DFT results

compound; system; theory; remark; result
amorphous InGaZnO4 of low density (5.24 g/cm³); "Ga atom (neighbours O at 1.83, 1.84 and 1.95 Å; H at 1.59 Å; nearest metal Ga at 3.04 Å; 1.59 Å from the defect) at an O vacancy holding two H (charge +2; as one H on metal and a hydroxyl; the missing O was bonded to 2 Ga and 1 Zn; nearest metals Ga at 1.8 Å, Zn at 2.0 Å, Ga at 2.7 Å, Zn at 3.1 Å and Zn at 3.6 Å)"; LAK on r2SCAN geometries; "such values missed their lab check; a learned potential made the glass"; "quadrupole interaction constant C_Q of the ⁷¹Ga nucleus 19.8 MHz; electric-field-gradient (EFG) asymmetry η 0.72"
amorphous In-Ga-O with In:Ga = 3:1; O atom (bonded to 2 In and 1 Ga at 1.90 to 2.17 Å), defect-free, quenched sample 4; r2SCAN with semicore states; "such values missed their lab check; a learned potential made the glass"; ¹⁷O quadrupolar coupling constant C_Q 6.30 MHz